According to DFT (r2SCAN), an O atom (bonded to 1 In, 1 Ga and 1 Zn; to 2 In, 1 Ga and 1 Zn without the defect; 3.21 Å from the defect) at interstitial H (charge +1; as a hydroxyl; nearest metals Zn at 2.6 Å, Zn at 2.6 Å, Zn at 2.7 Å, In at 2.9 Å and Ga at 3.1 Å) in InGaZnO4 quenched into the amorphous state at 270 K ps⁻¹ (remark: such values missed their lab check; a learned potential made the glass) has a C_Q(¹⁷O) of 2.85 MHz and an asymmetry η_Q of the quadrupole coupling tensor of 0.82.
At the r²SCAN with HSE06 band edges level, Ge on Y's site in YAG (Y3Al5O12) in Ia-3d (with the pure elements as reservoirs) (remark: not checked against measurements) shows an energy of defect formation with the Fermi level at the gap centre of 8.38 eV and a thermodynamically stable charge state at E_F = E_VBM + E_g/2 of 1 e.
According to a collision-limit estimate on PBE0-D3(BJ), the gas-phase reaction IrCp(vtms)(CO) → IrCp(vtms) + CO (vtms: vinyltrimethylsilane) (remark: not checked against measurements) has a maximum possible log10 k∞ at 200 °C, k∞ in s⁻¹ of -7.8, a maximum possible log10 k∞ at 300 °C, k∞ in s⁻¹ of -3.3 and a maximum possible log10 k∞ at 400 °C, k∞ in s⁻¹ of -0.2.
According to RPBE//r²SCAN+rVV10, the etch step CHF3(g) → CHF2 (on 1 Si) + F (on 1 Si) (CHF3 breaking its C-F bond) on bare Si(100), with buckled dimers (p(2×2)) (1.18 nm² cell) (remark: not checked against measurements; its electronic state is in doubt) has a minimum ΔE_rxn over the sites sampled (separated reactants → product) of -2.05 eV.
At the DFT (r2SCAN) level, Lu-doped layered hexagonal AlN (50% of cation sites, layers held flat) (zero stress, one Al24Lu24N48 special quasirandom structure (SQS)) (remark: not checked against measurements) shows a total energy relative to the wurtzite structure of 116.5 meV per formula unit.
At the DFT (PBEsol) level, a Ti_i center in monoclinic hafnium oxide in No. 14 (in the lowest-lying minimum on its diffusion path) (remark: not checked against measurements) shows a trace of the relaxation volume tensor for q = +2, E_F at the VBM of 4.9 Å^3 and a ΔV_rel (q = +2, E_F = E_C) of 7.9 Å^3.
According to hybrid DFT (HSE06), a Si dangling bond (backed by two Si and one Ge) with added F near the interface of SiO2 on Si0.75Ge0.25(110) strained to Si (0.9 Å into the Si0.75Ge0.25 from interface 2) (remark: one site in one model) has a net spin moment, q = 0 of 0.00 Bohr magnetons, a nearest-neighbor distance of the F atom, to Si, charge state 0 of 1.615 Å and an IAO-based partial atomic charge on F at total charge 0 of -0.54 e.
At the r²SCAN+rVV10 with HSE06 band edges level, a W_i center in 2H-molybdenum disulfide in No. 194 (remark: a lower state may be missing) shows an E_ZPL (electron capture, initial charge +2) of 0.80 eV, a Franck-Condon shift d_FC for capture of an electron by a center of charge +2 of 0.04 eV and a spectral width of the emission at T = 300 K (e⁻ capture, initial q = +2) of 0.11 eV.
At the DFT (PBEsol) level, vanadium (V, which isn't a vacancy) on Al's site in theta-CuAl2 in I4/mcm (remark: it may have changed its form; not checked against measurements) shows a change in defect formation energy at -1.5% volumetric strain under hydrostatic deformation of -42 meV, a strain-induced change in formation energy, (001) biaxial strain of -2% of -42 meV and a strain-induced change in formation energy, (001) biaxial strain of +2% of 6 meV.
At the DFT (PBEsol) level, LiCo6Ge6 in P6/mmm (r2SCAN structure) shows a product of bulk resistivity and electron mean free path for current along a, with constant mean free path of 35.2 ×10⁻¹⁶ Ω m², a ρλ along the c axis at constant λ of 7.03 ×10⁻¹⁶ Ω m² and a ρλ product (constant mean free path, from the direction-averaged conductivity) of 15.1 ×10⁻¹⁶ Ω m².
According to optB88-vdW//rev-vdW-DF2, the reaction Co(iPr-dad)2(g) + 2 SiH4(g) → CoSi2(s) + 2 CH3CN(g) + 6 C2H2(g) + 8 H2(g) + 2 NH3(g) (iPr-dad: 1,4-diisopropyl-1,4-diazabutadiene) (remark: this method missed its lab check, putting depositions too far uphill) has an electronic energy of reaction of 16.08 eV, a reaction Gibbs energy at 200 °C with all gaseous species at partial pressures of 1 bar of 3.78 eV, a reaction Gibbs energy at 300 °C with all gaseous species at partial pressures of 1 bar of 1.59 eV and a reaction Gibbs energy at 400 °C with all gaseous species at partial pressures of 1 bar of -0.61 eV.
At the scalar-relativistic PBE0 level, an isolated pair of neutral Ti and Se atoms (lowest electronic state found, head-on collision, by centre-of-mass energy) (remark: not checked against measurements) shows a distance of closest approach at 1 eV of 1.701 Å, a distance of closest approach at 3 eV of 1.643 Å, a distance of closest approach at 10 eV of 1.504 Å, a distance of closest approach at 30 eV of 1.297 Å, a distance of closest approach at 100 eV of 1.028 Å and a distance of closest approach at 300 eV of 0.782 Å.
At the HSE06 on r²SCAN+rVV10 geometries level, brookite TiO2 with 2 Zr for Ti in 8 formula units (one quasi-random cell, stress-free) (remark: the same calculation in r2SCAN+rVV10 missed its lab check; these methods wrongly put other TiO2 phases below rutile; the brookite cell's phonons weren't tested) shows an energy relative to rutile of -53.8 meV per formula unit.
At the PBEsol on rescaled r²SCAN geometries level, a free-standing (110) slab, 0.88 nm thick, of Cu (copper) in No. 225 (at 300 K, for charge transport in the [001] direction in a slab of 7 atomic planes) (remark: not checked against measurements) shows a ballistic Landauer conductance per unit width at μ − E_F = -0.2 eV of 10.6 G₀/nm, a ballistic Landauer conductance per unit width at μ − E_F = -0.1 eV of 10.9 G₀/nm, a ballistic Landauer conductance per unit width at μ − E_F = +0.1 eV of 11.2 G₀/nm and a ballistic Landauer conductance per unit width at μ − E_F = +0.2 eV of 11.3 G₀/nm.
At the B2GP-PLYP-D3(BJ)//ωB97X-D3(BJ) level, ZrHCl2⁺ formation from gas-phase ZrH2Cl2 (e⁻ + ZrH2Cl2 → ZrHCl2⁺ + H + 2e⁻) (remark: not checked against measurements) shows a thermochemical reaction threshold ΔE(0 K) of 10.55 eV.
According to r²SCAN+rVV10, SiHCl3 adsorbate on a fluorinated α-Al2O3(0001) slab, 15.3 bridging F atoms/nm² (undissociated, 0.73 molecules/nm²) (remark: not checked against measurements) has an adsorbate binding energy E_b (more negative = stronger binding) of -0.32 eV.